Calculated properties

Si, substitutional S atom complexed with a substitutional Pt atom (S_Si–Pt_Si), charge -1, spin 1/2, about Cs symmetry, nucleus: Si with 4 Si at 2.36 to 2.37 Å, 3.83 Å from the atom with the most spin, mean of 2 alike by HSE06 (remark: this charge is never the stable one; the isotropic part lacks core polarization) → principal ²⁹Si hyperfine value (smallest in size) -37.4 MHz, principal ²⁹Si hyperfine value (middle in size) -39.3 MHz, principal ²⁹Si hyperfine value (largest in size) -50.1 MHz
4H-SiC in P6_3mc, hexagonal, vanadium replacing Si complexed with P replacing Si, 4H polytype, charge 0, spin 1, on the quasi-cubic site of Si and the quasi-cubic site of Si, about C1 symmetry, nucleus: Si with 4 C at 1.85 to 1.90 Å, 3.04 Å from the atom with the most spin by HSE06 (remark: the isotropic part lacks core polarization) → principal ²⁹Si hyperfine value (smallest in size) -14.7 MHz, principal ²⁹Si hyperfine value (middle in size) -15.1 MHz, principal ²⁹Si hyperfine value (largest in size) -17.5 MHz
β-Si3N4, Si-on-N antisite complexed with C replacing N (Si_N–C_N), charge +1, spin 1/2, on the N site with 3 Si at a mean 1.73 Å and the N site with 3 Si at a mean 1.73 Å, about C1 symmetry, nucleus: Si with 3 N at 1.71 to 1.72 Å and 1 Si at 2.21 Å, 2.21 Å from the atom with the most spin by HSE06 (remark: this charge is never the stable one; the isotropic part lacks core polarization) → principal ²⁹Si hyperfine value (smallest in size) -15.4 MHz, principal ²⁹Si hyperfine value (middle in size) -16.1 MHz, principal ²⁹Si hyperfine value (largest in size) -30.6 MHz
Si2N2O in Cmc2_1, orthorhombic, Mn replacing Si (Mn_Si), charge -2, spin 5/2, about C1 symmetry, nucleus: Si with 1 O at 1.64 Å and 3 N at 1.65 to 1.75 Å, 3.07 Å from the atom with the most spin by HSE06 (remark: the isotropic part lacks core polarization) → principal ²⁹Si hyperfine value (smallest in size) -2.49 MHz, principal ²⁹Si hyperfine value (middle in size) -2.78 MHz, principal ²⁹Si hyperfine value (largest in size) -4.16 MHz
zircon-type HfSiO4, N replacing O complexed with N replacing O (N_O–N_O), charge -1, spin 1/2, about C1 symmetry, nucleus: Si with 3 O at 1.62 to 1.63 Å and 1 N at 1.70 Å, 1.7 Å from the atom with the most spin by HSE06 (remark: this charge is never the stable one; the isotropic part lacks core polarization) → principal ²⁹Si hyperfine value (smallest in size) 29.3 MHz, principal ²⁹Si hyperfine value (middle in size) 31.0 MHz, principal ²⁹Si hyperfine value (largest in size) 33.3 MHz